With r2SCAN+U, we obtain for Na3Li2Cu3Ti4O12 (C2/m) (remark: without LO-TO splitting) a highest phonon wavenumber at q = 0 (without LO–TO splitting) of 755 1/cm.
With r2SCANh, we obtain for In2TiO5 (No. 62) a volume per atom of 12 Å^3/atom.
Calculations on CaPb2SnTe4 (No. 166) (temperature: 900, bands: hse06, carriers: electrons, doping: 19) with derived from AMSET without the carriers' screening of phonons (r2SCAN's bands fitted to HSE06's, with spin-orbit coupling), and from the phonons' Boltzmann equation (r2SCAN) yield an n-type zT_max at 900 K with κ_lat extrapolated from 300 K of 0.55.
Calculations on a (01-12) slab of ScAlO3 (No. 161) with r2SCAN yield a surface energy of 1.6 J m⁻².
Calculations on Zr8Ta3SbO26 (No. 1) with r2SCAN yield a magnetic moment per atom of 0.0 μ_B/atom.
With PBEsol, we obtain for Li4ON2 (No. 44) a magnetic moment per atom of 0.0 μ_B/atom.
With r2SCAN+rVV10, we obtain for Ba2Sr2AsPH2 (P21) a ρ of 4.19 g cm⁻³, an energy relative to competing phases of 30 meV atom⁻¹ and an E_coh per atom of 3.53 eV per atom.
With anisotropic Eliashberg theory in r2SCAN, we obtain for Zr2Nb3C4O (No. 166) an anisotropic Migdal–Eliashberg critical temperature T_c calculated with r²SCAN of 16.6 K.
With HSE06, we obtain for defect chalcopyrite CoGa2S4 a volume per atom of 21 Å^3/atom.
With r2SCAN+U, we obtain for Ca2FeOsO6 (No. 11) a calculated Kane energy at the minimum direct band gap of 0.00 eV, a calculated blueshift of the optical absorption onset from the electronic band gap of 0.41 eV, a 589 nm birefringence of 1.025 and a refractive index at 589 nm of 2.55.
With r2SCAN+rVV10, we obtain for Ba4SrSn5O15 (No. 123) a ρ of 7.06 g cm⁻³, an energy relative to competing phases of 8 meV atom⁻¹ and an E_coh per atom of 5.39 eV per atom.
Calculations on W5SbO18(NO2) (Cm) with r2SCAN+U yield a ρ of 6.37 g cm⁻³.
With r2SCAN+rVV10, we obtain for K11Bi5O12 (No. 1) a magnetic moment per atom of 0.0 μ_B/atom.
Calculations on BeB2O4 (No. 148) (temperature: 300) with r2SCAN yield a lattice contribution to the thermal conductivity at 300 K, maximized over direction (Boltzmann equation, r2SCAN functional) of 129.03 W m-1 K-1, an average lattice thermal conductivity κ_L at 300 K without isotope scattering (Boltzmann transport equation, r2SCAN) of 98.94 W m-1 K-1, a four-phonon scattering rate of heat-carrying phonons normalized to their total rate at 300 K (Boltzmann equation, r2SCAN functional) of 1.8 %, a phonon mean free path at 50% cumulative lattice thermal conductivity at 300 K (BTE, r2SCAN) of 310.3 nm, a κ_L along a at 300 K (BTE, r2SCAN) of 81.20 W m-1 K-1 and a phonon thermal conductivity along b at 300 K from r²SCAN Boltzmann transport calculations of 81.20 W m-1 K-1.
With linear response in r2SCAN, we obtain for In11S16 (No. 115) an electron-phonon mass enhancement parameter λ of 0.51.
Calculations on a (0001) slab of 6H-BaRuO3 with r2SCAN yield a work function φ of 4.0 eV.